compound, space group, method, result
rhombohedral Ba₂Pt, "R-3m, rhombohedral", HSE, computed band-gap energy 0.00 eV
hexagonal Ti₃PtC₂, "P6₃/mmc, hexagonal", TM, electronic DOS in a window of about ±0.4 eV centered on the Fermi energy 0.541 states/eV per atom
monoclinic Ca₂Hf₃O₈, "C2/m, monoclinic", MACE-MPA-0 (machine-learned potential), atomic volume 14.4 Å3/atom
AlNbO4, P2, B3PW91, computed max. energy gap near E_F 5.160 eV; computed E_gap (HOMO-LUMO) 5.160 eV